Computed values

r²SCAN gives an O atom (bonded to 2 In and 1 Ga; 3.08 Å from the defect) at an O vacancy holding two H (charge 0; as two H on metals; the missing O was bonded to 2 In and 1 Ga; nearest metals Ga at 1.8 Å, In at 2.3 Å, In at 2.4 Å, Ga at 3.2 Å and Ga at 3.4 Å) in reduced-density amorphous InGaZnO4 (ρ = 5.24 g cm⁻³) (remark: not checked against measurements; a learned potential made the glass; with the core hole its sign may differ) an initial-state O 1s binding-energy shift (relative to its element's mean in the defect-free film) of -0.15 eV and an initial-state O 1s binding-energy shift (relative to the same atom without the defect) of 0.26 eV.